Simulation summary

Within HSE06, chlorine incorporated on the tellurium sublattice in ordered Mg0.75Cd0.25Te (space group P-43m) (an ordered alloy) is found to have a distance from the Cl atom to its nearest neighbour, Mg (charge +1) of 2.58 Å, a displacement of the Cl atom from the lattice site (charge +1) of 0.35 Å, a distance from the Cl atom to its nearest neighbour, Mg (charge -1) of 2.42 Å and a displacement of the Cl atom from the lattice site (charge -1) of 1.14 Å.